compound  system  method  closest bonding distance of adsorbate O to surface Cu [angstrom]
1-dimethylamino-2-methyl-2-propanol adsorbed on bare Cu(111)  molecularly adsorbed at 1.14 per nm²  rev-vdW-DF2  2.23